Simulation summary

Formula; Space group; System; Theory; Formation energy [eV]
Ta5N6; P63/mcm; neutral N-site vacancy (V_N), N-rich; DFT (r2SCAN); 2.62
AgSb4Se7; P-3m1; neutral Ag-site vacancy (V_Ag), Ag-rich; r2SCAN+rVV10; 0.49
AgCd2GaSe2S2; Cm; neutral Ag vacancy, Ag-rich; r2SCAN+rVV10; 0.82
NaInTe2; I4/mcm; neutral Te vacancy, Te-rich; r2SCAN+rVV10; 1.97
La2ReO5; I4/m; neutral La-site vacancy (V_La), La-rich; DFT (r2SCAN); 10.53
YTi4N6; Cmcm; neutral N vacancy, N-rich; DFT (r2SCAN); 2.73
MgZr5N6; C2/m; neutral N-site vacancy (V_N), N-rich; DFT (r2SCAN); 3.93
BiInS2; P-1; neutral In-site vacancy (V_In), In-rich; DFT (r2SCAN); 1.37
LuVO4; Cmcm; neutral V vacancy, V-rich; DFT (r2SCAN); 12.95
YHf3N4; C2/m; neutral N vacancy, N-rich; DFT (r2SCAN); 3.87
double perovskite La2MgIrO6; -; neutral O-site vacancy (V_O), O-rich; DFT-PBEsol; 4.03
sulvanite-type Cu3TaS4; P-43m; neutral S vacancy, S-rich; DFT (r2SCAN); 4.16
Nb2MnFe3; P63/mmc; neutral Mn-site vacancy (V_Mn), Mn-rich; DFT (r2SCAN); 2.19
HfZr7N8; Fm-3m; neutral N vacancy, N-rich; DFT (r2SCAN); 3.49
TiPtSi; Pnma; neutral Ti-site vacancy (V_Ti), Ti-rich; DFT (r2SCAN); 3.14
SnGeO4; P21/c; neutral O vacancy, O-rich; DFT (r2SCAN); 4.40